DFT results

α-cristobalite SiO2(101) with 4.9 single silanols per nm², band of the antisymmetric C-H stretch of CH3 bonded to two Al (the lower in wavenumber of 2 such; one mode per cell) at the reacting site after the step O-SiMe3* + Al2Me6 → O-Al2Me5* + SiMe4 (earlier: SiMe3(NMe2) binds at O-H and loses NMe2 as HNMe2), 1.6 nm² cell by PBEsol (remark: not checked against measurements; the product may have lower forms) => absolute IR intensity A per cell (E-field perpendicular to the surface) 0.0 km/mol